First-principles data

With r²SCAN+rVV10, we obtain for a C atom (bonded to 3 H and C; one of 3 alike) of intact adsorbed AlEt3 on α-cristobalite SiO2(101) with 2.4 OSiMe3 and 2.4 OH per nm² (coverage 0.61 per nm²) (remark: one of several forms of this termination) a smallest bonded C–H distance of 1.09 angstrom, a maximum C–H bond length of 1.10 angstrom, a d(C–C) of 1.53 angstrom and a z − z(top heavy atom of the adsorbate-free surface) of 0.9 angstrom.
With r²SCAN+rVV10, we obtain for a C atom (bonded to 3 H and Pt, and to Ru of the surface) of intact adsorbed Pt(MeCp)Me3 on Ru(0001)-p(2×2)-O (θ = 1/4, hcp sites) (at a coverage of 0.99/nm²) (remark: partly dissociated, with a bond stretched by over 18%) a smallest bonded C–H distance of 1.09 angstrom, a maximum C–H bond length of 1.14 angstrom, a C–Pt bond length of 2.05 angstrom, a C–Ru bond length to the surface of 2.47 angstrom and a z − z(top heavy atom of the adsorbate-free surface) of 1.2 angstrom.